Q: What does MACE-MPA-0 (machine-learned potential) give for Ba2 Br1 K1 O6 (space group R-3, rhombohedral) (remark: doubtful)?
A: The GH is 36.27 GPa, the VRH-averaged elastic modulus E is 93.21 GPa, the Poisson's ratio from the Hill-averaged bulk and shear moduli is 0.285, the polycrystalline longitudinal elastic wave velocity vl is 4.788 km s⁻¹, the vt (polycrystal) is 2.625 km s⁻¹ and the elastic Debye temperature θD is 349.9 K.

Task: estimate the EAM (force field) result for Co4 Ni1 Pd1 (space group P-6m2, hexagonal).
Answer: GH 57.71 GPa, VRH-averaged elastic modulus E 155.9 GPa, C11 258.6 GPa, C12 153.9 GPa, C13 115.7 GPa and C33 282.8 GPa